Calculated properties

Crystal; Space group; System; Functional; Remark; Result
barium titanium oxide (Ba₄Ti₁₁O₂₆); P1; -; r2SCAN meta-GGA; -; "elastic shear modulus 62 GPa; Young's modulus E 161 GPa"
Na₃VO₄ (trisodium orthovanadate); Pnma; -; r2SCAN meta-GGA; -; V/N 14.8 Å^3/atom
indium hafnium nitride (In₂Hf₃N₄); P-3m1; -; r2SCAN meta-GGA; -; "ρ 9.10 g/cm³; energy relative to the most stable decomposition products 166 meV per atom; cohesive energy of the solid 6.07 eV/atom; total DOS at the Fermi energy 0.28 per eV per atom"
Cs5Ti4O6F9; P63/mmc; -; HSE06 hybrid DFT; -; V/N 16.1 Å^3/atom
AlCuGe₂P₄; I-4; -; r2SCAN meta-GGA; -; net magnetic moment μ 0.00 μB/atom
Pt₂SbTe₃; P-1; -; r2SCAN meta-GGA; -; net magnetic moment μ 0.00 μB/atom
tantalum indium nitride (Ta₉In₃N₄); P-31m; -; r2SCAN meta-GGA; -; heat of formation -0.68 eV/atom
Sn3O4; P21/c; -; HSE06 hybrid DFT; -; theoretical direct gap Eg^dir 2.28 eV
BiIMg₄Se₂; I-4; Li atom occupying a Mg lattice site; r2SCAN, against HSE06's band edges; -; "depth of the donor charge transition level from the CBM 1.85 eV; acceptor level above the VBM 0.95 eV; min(ET − EV, EC − ET) for the deepest defect level 0.95 eV; acceptor-related emission peak energy 0.43 eV; classical barrier for nonradiative carrier capture 0.08 eV"
neodymium manganese titanium oxide (NdMnTi₂O₆); P4₂/nmc; (110) surface plane; r2SCAN meta-GGA; -; E_surf 1.38 J/m2
W₂C (tungsten hemicarbide); P4/nmm; -; vdW-DF-cx; -; V/N 12.1 Å^3/atom
O₅SiTiZn(11-2); Cc; -; r2SCAN meta-GGA; may be polar; E_surf 1.25 J/m2
VBO4; P21; -; r2SCAN meta-GGA; -; net magnetic moment μ 0.00 μB/atom
nickel iridium boride (Ni₄IrB₃); I4/mcm; (114) surface plane, nonmagnetic calculation; r2SCAN meta-GGA; -; E_surf 1.89 J/m2
Li11Nb3WO15(O2); Cm; -; r2SCAN meta-GGA; -; "energy gain upon hole self-trapping 1.30 eV; hole polaron level above the VBM 2.60 eV"
NaInSeS; R3m; -; r2SCAN meta-GGA; -; net magnetic moment μ 0.00 μB/atom
Hf₃NiPt₂Sn₃ intermetallic; Imm2; -; r2SCAN meta-GGA; -; B0 147 GPa
zirconium iridium carbide (Zr₅Ir₃C); P6₃/mcm; -; r2SCAN meta-GGA; -; net magnetic moment μ 0.00 μB/atom
La2AcAl2N3; I4/mmm; -; r2SCAN meta-GGA; -; heat of formation -1.13 eV/atom
barium thorium hafnium oxide (Ba₄ThHf₃O₁₂); P4/mnc; (100) surface plane; r2SCAN meta-GGA; -; E_surf 1.11 J/m2
CaFe2As2; I4/mmm; -; r2SCAN meta-GGA; -; heat of formation -0.58 eV/atom
LaWN3; R3c; -; HSE06 hybrid DFT; -; net magnetic moment μ 0.00 μB/atom
zirconium tin oxide (Zr₅Sn₃O); P6₃/mcm; -; r2SCAN meta-GGA; -; net magnetic moment μ 0.00 μB/atom
Bi₁₈CIn₅Zr₃₀; P-31m; -; r2SCAN meta-GGA; -; theoretical energy gap 0.00 eV